1. BiSc3O4Se2 in Amm2: DFT-PBE (remark: doubtful: the cell and its end members may not have kept one structure) Bi2O2Se–Sc2O2Se mixing energy (I4/mmm endmembers as reference) 31.40 meV per atom